formula  space group  case  theory  remark  result
calcium-doped wurtzite ZnO (25% of cation sites)  -  (0001) film, -2% epitaxial strain, one Zn36Ca12O48 SQS supercell  r²SCAN+rVV10  not checked against measurements  electromechanical coupling kt² 13.6 %
zinc blende AlN with Mg on 6.25% of the cation sites and W on 2.08% of the cation sites  -  stress-free, one quasi-random Al44Mg3WN48 cell  r²SCAN+rVV10  -  volume per cation site 21.21 Å³
amorphous HfO2 on amorphous In3GaZn2O8  -  O atom (bonded to 2 Hf at 1.97 to 2.03 Å and 1 Zn at 2.16 Å; 5.2 Å from the defect's centre; 1.3 Å into the amorphous HfO2 from the interface) at an O vacancy with added 2 H (charge +2; 0.4 Å into the amorphous In3GaZn2O8 from the interface) in a stack  r²SCAN ΔSCF on HSE06 geometries  atoms' shifts narrowly missed their lab check; one small model of the interface  core-level O 1s binding-energy shift (relative to the mean line inside the amorphous HfO2 without the defect) -0.24 eV
In-Ga-O in the amorphous phase (In:Ga at. ratio 1:2)  -  Ga atom (bonded to 4 O; 3.31 Å from the defect) at an O vacancy holding one H (charge -1; as H on metal; the missing O was bonded to 1 In and 2 Ga; nearest metals Ga at 1.5 Å, In at 1.6 Å, Ga at 2.3 Å, Ga at 3.3 Å and In at 3.4 Å)  DFT (r2SCAN)  not checked against measurements; a learned potential made the glass; metals trap two of the electrons, and in HSE06 such forms are almost never as stable as charge +1; without the cell's charged background, about 0.2 eV higher per unit of positive charge; with the core hole its sign may differ  initial-state Ga 1s binding-energy shift (relative to its element's mean in the defect-free film) -0.17 eV; initial-state Ga 1s binding-energy shift (relative to the same atom without the defect) 0.04 eV
bare (0001)-oriented β-Si3N4 surface  -  band of the C-C stretch of CH3 bonded to C (mixed with the N-C stretch of CH3 bonded to N; the 2nd highest in wavenumber of 3 such; 2 modes per cell) at the reacting site after the step Hf(NEtMe)4 → Hf(NEtMe)3* + NEtMe*, cell area 1.5 nm²  r²SCAN+rVV10  not checked against measurements; the product may have lower forms  infrared intensity (per cell, field normal to the surface) 15 km/mol
amorphous indium gallium zinc oxide with an atomic ratio of In:Ga:Zn = 4:2:3  -  Ga atom (bonded to 4 O; 3.39 Å from the defect) at interstitial H (charge -1; as a hydroxyl; nearest metals Zn at 2.4 Å, In at 2.7 Å, In at 2.8 Å, In at 2.8 Å and Ga at 3.4 Å)  LAK on r²SCAN geometries  such values missed their lab check; a learned potential made the glass; it may ionize in a larger cell; metals trap two of the electrons, and in HSE06 such forms are almost never as stable as charge +1; includes a lasting rearrangement of the glass  quadrupole coupling C_Q of ⁷¹Ga -14.1 MHz
zinc-blende ZnSe  No. 216  Al-for-Zn substitution complexed with an In-for-Zn substitution (AlZn–InZn), charge 0, Cs symmetry, local vibrational mode: the highest of 3, mainly a stretch of Se-Al  DFT (r2SCAN)  -  harmonic wavenumber 338 cm-1; harmonic wavenumber (64-site cell, one k-point) 354 cm-1
free-standing GaN(110) film, zinc blende (F-43m), 10 cation layers  -  indexed using lattice parameters 4.5, 4.5 and 4.5 Å, 2×2 simulation cell, 6 H2O per 57 Å² added to each of the two surfaces  LDA on r²SCAN+rVV10 geometries  not checked against measurements  energy relative to the bulk wurtzite (P63mc) phase and free H2O at 0 K -237.4 meV per cation; energy of the crystal that it was cut from relative to the bulk wurtzite (P63mc) phase 11.4 meV per cation
H-terminated Ge(111) (one H per surface Ge atom)  -  etch step (*Ge)2GeBr2 + HBr(g) → (*Ge)GeBr3 + *GeH (HBr breaking the Ge-Ge back bond; once the site has reacted with 1 HBr), 1.25 nm² surface cell  transition-state theory on RPBE//r²SCAN+rVV10  r2SCAN+rVV10 missed its lab check on barriers  log10 of the rate of crossing the barrier in s⁻¹ (from the gas at 1 Torr, per free site, 25 °C) -27.9; log10 of the rate of crossing the barrier in s⁻¹ (from the gas at 1 Torr, per free site, 250 °C) -14.5; log10 of the rate of crossing the barrier in s⁻¹ (from the gas at 1 Torr, per free site, 600 °C) -7.2
hafnon (hafnium silicate)  -  La-for-Hf substitution complexed with a P-for-Si substitution (LaHf–PSi), C2v-symmetric defect, net charge 0  PBEsol at r²SCAN's lattice  -  mean distance from P to 4 O neighbours (for the defect's P) 1.543 Å
baddeleyite (zirconia)  -  interstitial Zr (Zr_i), overall spin moment 0 μB when the defect charge is 0, 1 μB when it is -1, metastable arrangement when it is 0  HISS  a lower electronic state was found; one vibration describes it poorly; from an extrapolated curve; such values missed their lab check  Huang Rhys factor (charge -1, from the geometry of charge 0) 29
ferroelectric strontium bismuth tantalate  -  Pd interstitial defect (Pd_i)  r²SCAN with HSE06 band edges  a further charge may be stable; a lower state may be missing  highest stable charge 4 e; lowest stable charge 0.00 e
MFM capacitor at V = 0 (film: Pca21 HfO2 (111), both electrodes: Ru (0001))  -  6 cation planes thick, hcp Ru strained to fit the film, abrupt single-domain model, polarization counted from cubic fluorite, polarized from bottom to top, with one O vacancy just above cation plane 4 from the bottom (by its place in the cubic fluorite), on a site that is threefold in the bulk, one per 45 Å², neutral cell  PBEsol on r²SCAN+rVV10 geometries  not checked against measurements; the defect may be spread over several sites; includes a change in the film far from the defect  vacancy formation energy (relative to O2 at 0 K, uncorrected) 6.10 eV
zinc-blende GaP  F-43m  Zn on Ga's site next to interstitial H, in its lowest form at each charge  hybrid DFT (HSE06)  the pair may not be bound; not checked against measurements  relaxation volume (charge -2, Fermi level at the valence band top) 3.3 Å³; relaxation volume (charge -2, Fermi level at the conduction band bottom) 9.6 Å³; slope of the formation energy with tensile biaxial strain in the (001) plane (charge -2, Fermi level at the valence band top, minimum over orientations) -23 meV/%; slope of the formation energy with tensile biaxial strain in the (001) plane (charge -2, Fermi level at the valence band top, maximum over orientations) -20 meV/%; slope of the formation energy with tensile strain under uniaxial stress along [110] (charge -2, Fermi level at the valence band top, minimum over orientations) -16 meV/%; slope of the formation energy with tensile strain under uniaxial stress along [110] (charge -2, Fermi level at the valence band top, maximum over orientations) -3 meV/%
In-Ga-O in the amorphous phase (In:Ga at. ratio 1:1)  -  O atom (bonded to 4 In at 2.07 to 2.21 Å), quenched sample no. 7, free of defects  r²SCAN with semicore states  such values missed their lab check; a learned potential made the glass  quadrupole coupling C_Q of ¹⁷O 1.75 MHz
the aqueous oxidation of the Si-Si bond of SiH2F-SiH3 (a cluster model of silicon) by H2O2 with HF  -  3 further explicit waters, etchant at 1 mol/L, its parts already together, one-step oxidation  r²SCAN-D4/SMD//B3LYP-D4  this method missed its lab check  Gibbs energy barrier at 25 °C (largest rise from the reactants or any minimum reached first) 39.4 kJ/mol; log10 of the Eyring rate per bond in s⁻¹ (25 °C, 1 mol/L of preassociated etchant) 5.9